First-principles data

According to r2SCAN, a Zr vacancy defect neighboring a Ta atom occupying a Zr lattice site in monoclinic ZrO$_2$ (remark: the host may rearrange around Ta_Zr–v_Zr(+1); the host may rearrange around Ta_Zr–v_Zr(0)) has a trap level E$_t$ − E$_v$ (+/0) of 0.95 eV.
At the HSE06 level, antisite S on the Zn sublattice in ZnP$_2$S$_6$ (space group C2/c) shows a trap level E$_t$ − E$_v$ (0/-) of 1.98 eV, a trap depth E$_c$ − E$_t$ (0/-) of 1.06 eV, a trap level E$_t$ − E$_v$ (-/2-) of 2.24 eV and a trap depth E$_c$ − E$_t$ (-/2-) of 0.80 eV.
At the HSE06 level, F on O's site in Bi2O2(TeO3) (space group Aem2) (site 4c at 0.21 0.25 0.35) shows a trap level E$_t$ − E$_v$ (+/-) of 2.88 eV and a trap depth E$_c$ − E$_t$ (+/-) of 0.26 eV.
At the PBE0 level, the H interstitial neighboring a C atom occupying an Al lattice site in alpha-Al$_2$O$_3$ (space group R-3c) (remark: C_Al–H_i(+2) may not be converged) shows a trap level E$_t$ − E$_v$ (2+/0) of 3.82 eV.
According to HSE06, the H interstitial in Ga$_5$As$_3$Se$_3$ (space group Pmm2) has a trap level E$_t$ − E$_v$ (+/0) of 1.46 eV, a trap depth E$_c$ − E$_t$ (+/0) of 0.01 eV, a trap level E$_t$ − E$_v$ (0/-) of 1.47 eV and a trap depth E$_c$ − E$_t$ (0/-) of 0.00 eV.
According to HSE06, an Al atom occupying a Sn lattice site in BaSn(PO$_4$)$_2$ (space group C2/m) (remark: further charges may be stable) has a trap level E$_t$ − E$_v$ (+/0) of 0.71 eV, a trap depth E$_c$ − E$_t$ (+/0) of 5.23 eV, a trap level E$_t$ − E$_v$ (0/-) of 0.76 eV and a trap depth E$_c$ − E$_t$ (0/-) of 5.19 eV.
According to DD-RSH-CAM, an O vacancy defect in ε-Bi$_2$O$_3$ (Wyck. 4c, x/a = 0.25, y/b = 0.25, z/c = 0.49) has a trap level E$_t$ − E$_v$ (2+/0) of 3.08 eV, a trap depth E$_c$ − E$_t$ (2+/0) of 0.87 eV, a trap level E$_t$ − E$_v$ (0/2-) of 3.75 eV and a trap depth E$_c$ − E$_t$ (0/2-) of 0.20 eV.
At the DD-RSH-CAM level, As vacancy in InAl3As4 (space group P-43m) shows a trap level E$_t$ − E$_v$ (-/2-) of 1.93 eV, a trap depth E$_c$ − E$_t$ (-/2-) of 0.35 eV, a trap level E$_t$ − E$_v$ (2-/3-) of 2.06 eV and a trap depth E$_c$ − E$_t$ (2-/3-) of 0.23 eV.
At the r²SCAN with HSE06 band edges level, interstitial O in BaMg(CO$_3$)$_2$ (space group R-3) (remark: further charges may be stable) shows a trap level E$_t$ − E$_v$ (0/2-) of 2.60 eV and a trap depth E$_c$ − E$_t$ (0/2-) of 3.65 eV.
At the HSE06 level, a Fe atom occupying a Ga lattice site in bismuth gallium sulfide (Bi$_3$GaS$_6$) (space group Cmc2$_1$) shows a trap level E$_t$ − E$_v$ (0/-) of 1.26 eV and a trap depth E$_c$ − E$_t$ (0/-) of 0.88 eV.
At the HSE06 level, Sb on Te's site in TeO2 (space group Fdd2) (remark: further charges may be stable) shows a trap level E$_t$ − E$_v$ (+/-) of 1.25 eV and a trap depth E$_c$ − E$_t$ (+/-) of 3.15 eV.
According to r2SCAN, antisite Si on the C sublattice neighboring an O atom occupying a C lattice site in 4H-SiC (space group P6$_3$mc) has a trap level E$_t$ − E$_v$ (2+/0) of 1.19 eV.
At the HSE06 level, the H interstitial in CaP$_4$O$_{11}$ (space group Cmce) shows a trap level E$_t$ − E$_v$ (+/-) of 4.06 eV and a trap depth E$_c$ − E$_t$ (+/-) of 3.35 eV.
According to r²SCAN with HSE06 band edges, F on S's site in KSnPS4 (space group P21/c) (site 4e at 0.39 0.75 0.85) has a trap level E$_t$ − E$_v$ (+/-) of 1.26 eV and a trap depth E$_c$ − E$_t$ (+/-) of 1.30 eV.
According to HSE06, Se on a lattice site neighboring Al on a lattice site in diamond cubic Si (space group Fd-3m) has a trap level E$_t$ − E$_v$ (+/0) of 0.92 eV and a trap depth E$_c$ − E$_t$ (+/0) of 0.22 eV.
At the r²SCAN with HSE06 band edges level, S on Cl's site in Ba(NO3)Cl (space group Pnma) shows a trap level E$_t$ − E$_v$ (0/-) of 2.88 eV and a trap depth E$_c$ − E$_t$ (0/-) of 2.02 eV.
At the HSE06 level, an In atom occupying a Cd lattice site in cadmium zinc oxide (Cd$_3$ZnO$_4$) (space group Pmn2$_1$) (Wyckoff site 4b, x = 0.25, y = 0.33, z = 0.5) (remark: further charges may be stable) shows a trap level E$_t$ − E$_v$ (+/0) of 1.29 eV and a trap depth E$_c$ − E$_t$ (+/0) of 0.01 eV.
At the DD-RSH-CAM level, an Al atom occupying a Zn lattice site in calcium zinc arsenide (CaZn$_2$As$_2$) (space group P-3m1) shows a trap level E$_t$ − E$_v$ (+/0) of 1.36 eV and a trap depth E$_c$ − E$_t$ (+/0) of 0.00 eV.
According to r²SCAN+rVV10 with HSE06 band edges, an O atom occupying a F lattice site in Sn$_5$(BF$_4$)F$_9$ (space group P2$_1$/c) (Wyck. 4e, frac. coords [0.36, 0.64, 0.61]) has a trap level E$_t$ − E$_v$ (+/-) of 1.88 eV and a trap depth E$_c$ − E$_t$ (+/-) of 3.05 eV.
At the HSE06 level, a Li atom occupying a Pb lattice site in B1 PbTe shows a trap level E$_t$ − E$_v$ (0/-) of 0.00 eV and a trap depth E$_c$ − E$_t$ (0/-) of 1.15 eV.
At the r²SCAN with HSE06 band edges level, Ca vacancy in CaGa2Se4 (space group Fddd) (site 8b at 0.12 0.12 0.62) shows a trap level E$_t$ − E$_v$ (2+/0) of 0.58 eV, a trap depth E$_c$ − E$_t$ (2+/0) of 2.46 eV, a trap level E$_t$ − E$_v$ (0/-) of 0.67 eV, a trap depth E$_c$ − E$_t$ (0/-) of 2.36 eV, a trap level E$_t$ − E$_v$ (-/2-) of 0.78 eV and a trap depth E$_c$ − E$_t$ (-/2-) of 2.25 eV.
According to PBE0, a Zn vacancy defect neighboring a Ga atom occupying a Zn lattice site in wurtzite ZnO has a trap level E$_t$ − E$_v$ (+/0) of 0.79 eV and a trap level E$_t$ − E$_v$ (0/-) of 1.16 eV.
According to PBE0, C on N's site next to Mg on B's site in h-BN (space group P63/mmc) (remark: C_N–Mg_B(-1) has rearranged away from the named sites) has a trap level E$_t$ − E$_v$ (0/-) of 2.63 eV.
At the HSE06 level, a Si atom occupying an Al lattice site in magnesium aluminum sulfide (Mg$_2$Al$_2$S$_5$) (space group P-3m1) shows a trap level E$_t$ − E$_v$ (+/-) of 1.80 eV and a trap depth E$_c$ − E$_t$ (+/-) of 1.14 eV.
At the r²SCAN with HSE06 band edges level, a Li vacancy defect in Rb$_2$Li$_2$SiO$_4$ (space group P-1) (lattice site 2i, frac. coords [0.43, 0.19, 0.44]) (remark: further charges may be stable) shows a trap level E$_t$ − E$_v$ (0/-) of 1.80 eV and a trap depth E$_c$ − E$_t$ (0/-) of 3.93 eV.
At the r²SCAN+rVV10 with HSE06 band edges level, a S atom occupying a Cl lattice site in mercury cadmium chloride (HgCd$_3$Cl$_8$) (space group R-3m) (18h position, fractional coordinates 0.16, 0.84, 0.58) shows a trap level E$_t$ − E$_v$ (3+/+) of 0.66 eV, a trap depth E$_c$ − E$_t$ (3+/+) of 3.12 eV, a trap level E$_t$ − E$_v$ (+/0) of 1.21 eV, a trap depth E$_c$ − E$_t$ (+/0) of 2.57 eV, a trap level E$_t$ − E$_v$ (0/-) of 1.57 eV and a trap depth E$_c$ − E$_t$ (0/-) of 2.21 eV.
At the r²SCAN with HSE06 band edges level, a Zr atom occupying a Nd lattice site in NdBi$_2$O$_4$I (space group P4/mmm) (remark: further charges may be stable; 4f levels left out) shows a trap level E$_t$ − E$_v$ (+/0) of 2.04 eV and a trap depth E$_c$ − E$_t$ (+/0) of 0.00 eV.
According to r²SCAN+rVV10 with HSE06 band edges, a Te vacancy defect in Sn$_3$TeSe$_8$ (space group R-3m) has a trap level E$_t$ − E$_v$ (2+/+) of 0.10 eV, a trap depth E$_c$ − E$_t$ (2+/+) of 0.21 eV, a trap level E$_t$ − E$_v$ (+/0) of 0.21 eV and a trap depth E$_c$ − E$_t$ (+/0) of 0.10 eV.
According to HSE06, a Zr atom occupying a Nd lattice site in NdBi$_2$O$_4$Br (space group P4/mmm) (remark: further charges may be stable; 4f levels left out) has a trap level E$_t$ − E$_v$ (+/0) of 2.14 eV and a trap depth E$_c$ − E$_t$ (+/0) of 0.00 eV.
At the HSE06 level, interstitial Lu in perovskite LaLuO$_3$ shows a trap level E$_t$ − E$_v$ (3+/2+) of 4.52 eV, a trap depth E$_c$ − E$_t$ (3+/2+) of 1.84 eV, a trap level E$_t$ − E$_v$ (2+/+) of 4.87 eV, a trap depth E$_c$ − E$_t$ (2+/+) of 1.49 eV, a trap level E$_t$ − E$_v$ (+/0) of 5.08 eV and a trap depth E$_c$ − E$_t$ (+/0) of 1.28 eV.
At the HSE06 level, Si on Hf's site next to interstitial Cu in monoclinic HfO2 (space group P21/c) shows a trap level E$_t$ − E$_v$ (0/-) of 4.45 eV and a trap depth E$_c$ − E$_t$ (0/-) of 1.23 eV.
According to DD-RSH-CAM, a Co atom occupying a Te lattice site in BaTeS$_3$ (space group Pnma) (remark: further charges may be stable) has a trap level E$_t$ − E$_v$ (2+/+) of 0.46 eV, a trap depth E$_c$ − E$_t$ (2+/+) of 2.67 eV, a trap level E$_t$ − E$_v$ (+/2-) of 1.33 eV and a trap depth E$_c$ − E$_t$ (+/2-) of 1.80 eV.